HISS predicts that B₆V₂W [R3̄m, No. 166] has a mean density of states in a window of roughly ±0.2 eV centred on EF of 0.256 states/eV per atom.
PET-OMat-S (machine-learned potential) gives ordered Sn₀.₅Si₀.₅Se₂ [I4̄, No. 82] a lowest zone-centre optic mode frequency (negative when imaginary) of 48.29 cm-1, a lattice thermal conductivity (κxx + κyy + κzz)/3 at room temperature of 1.863 W/m-K, a basal-plane (⊥ c) lattice thermal conductivity at room temperature of 1.818 W/m-K, a lattice thermal conductivity κL along c at room temperature of 1.952 W/m-K and a lattice thermal conductivity (κxx + κyy + κzz)/3 at room temperature with one isotope per element of 1.893 W/m-K.